Computed values

When the (001) surface of Pd4S (P-421c) (8.3 Å film) is calculated with SevenNet-l3i5 (machine-learned potential), the surface energy is 1.04 J/m².
When the (100) surface of Hg2ZnTeS2 (Imm2) (8.6 Å film) is calculated with r2SCAN+D3(BJ)-ATM, the electron affinity is 4.26 eV.